Simulation summary

LAK on r2SCAN geometries predicts that an O atom (bonded to 1 In and 2 Ga; 3.30 Å from the defect) at interstitial H (charge +1; as a hydroxyl; nearest metals Zn at 2.4 Å, Zn at 2.4 Å, Zn at 2.4 Å, Ga at 2.4 Å and In at 2.7 Å) in low-density a-InGaZnO4 model with ρ = 5.53 g·cm⁻³ (remark: such values missed their lab check; a learned potential made the glass) has a ¹⁷O QCC (C_Q) of 4.85 MHz.